At the DFT-r2SCAN level, RbTiCdAs₂ (Imma) shows a mean atomic volume of 27.5 Å³/atom. According to r²SCAN+rVV10, InSn2Sb (Pmma) has a mean atomic volume of 35.3 Å³/atom.